VK3Te2Se2 [#42] / r2SCAN+rVV10 / average electron effective mass 1.30 m0